r2SCAN run on MnCoZn4 (No. 123), uniaxial strain ε = -3% along [100] (remark: doubtful) finished: lowest optical phonon at the zone centre (negative if imaginary) = 88.09 cm⁻¹
PBEsol run on Sc2TiRuAl2 (No. 107) finished: density of states within about 0.4 eV of the Fermi level = 0.527 states/eV per atom, shear modulus (Hill average) = 62.77 GPa, Young's modulus (Hill average) = 159.1 GPa, highest zone-centre vibration of the computed cell = 357.9 cm⁻¹, energy of mixing from Sc3RuAl2 and Ti3RuAl2 in the P4/mmm structure = 8.641 meV/atom, Poisson's ratio (Hill average) = 0.267
PBEsol+DMFT run on NiSi (No. 12) finished: largest lasting moment of a d shell in the paramagnet = 0.024 μB, largest instantaneous moment of a d shell = 0.965 μB, mass enhancement of the quasiparticles = 1.122
SCAN run on Al3P2As (No. 119) (remark: doubtful: it includes the strain energy of another functional's geometry) finished: energy of formation = -0.71 eV per atom